| formula | case | theory | remark | energy referenced to the polar state [meV per 4-atom cell] |
|---|---|---|---|---|
| SnS monolayer (SnS structure type) | at +4% strain along the zigzag axis with the other axis held, in a form with no polar shift, on the polar form's lattice | DFT-r2SCAN | not checked against measurements | 239.25 |
| ML GeSe (structure type: SnS) | at +4% strain along the armchair axis with the other axis held, in a form with the cell's two metals shifted opposite ways, on the polar form's lattice | DFT-PBEsol | not checked against measurements | 90.45 |
| ML SnSe (structure type: SnS) | at +1% biaxial strain, in a form with the polar displacement turned along the zigzag axis, on the polar form's lattice | r2SCAN+rVV10 | not checked against measurements | 86.45 |